Calculations on an N atom (in C4H11N; bonded to 2 H and C, and to Si of the surface; donating 2 H bonds to Cl) of reacted tBuNH2 (bonded to the surface, from which Cl came loose) on Cl-terminated Si(100)-(2×1) (one Cl per dimer atom) (at a coverage of 0.85/nm²) with PBEsol ΔSCF on r2SCAN+rVV10 geometries (remark: not checked against measurements; other products may be lower) yield a core-level N 1s binding-energy shift (relative to N bonded to 2 H and C in gaseous tBuNH2) of 1.28 eV.
With LAK on r2SCAN geometries, we obtain for a Ga atom (with a share of the trapped electrons; neighbours O at 1.87, 1.89 and 1.90 Å; nearest metal Ga at 2.59 Å; 1.54 Å from the defect) at an O vacancy (charge 0; the missing O was bonded to 2 Ga and 1 Zn; nearest metals Ga at 1.5 Å, Ga at 1.6 Å, Zn at 2.2 Å, Zn at 3.6 Å and Zn at 3.6 Å) in a-In–Ga–Zn–O with cation ratio In:Ga:Zn = 1:4:1 (remark: such values missed their lab check; a learned potential made the glass) a quadrupole coupling C_Q of ⁷¹Ga of 19.8 MHz and a field-gradient asymmetry η of 0.69.